Calculated properties

According to DFT-r2SCAN, Mn10FeNiCo8 (I4/mmm) (remark: doubtful) has an enthalpy of formation of -0.13 eV per atom.
At the PET-MAD-S 1.6 (machine-learned potential) level, ThPt2B2C (I4/mmm) shows an enthalpy of formation of -0.75 eV per atom.
At the DFT (LDA) level, a Pt_Hf center in tetragonal SrHfO₃ (I4/mcm) (doped with 25% platinum) shows a theoretical maximum bandgap in the neighbourhood of the Fermi energy of 1.855 eV and a theoretical energy gap between occupied and unoccupied states of 1.855 eV. In experiments on undoped SrHfO3 (cubic perovskite, Pm-3m), the band gap is 6.1 eV.
At the DFT-HSE06 level, Sc₂Zn₃O₆ (scandium zinc oxide) (R3m) shows a theoretical maximum bandgap in the neighbourhood of the Fermi energy of 3.766 eV and a theoretical energy gap between occupied and unoccupied states of 3.766 eV.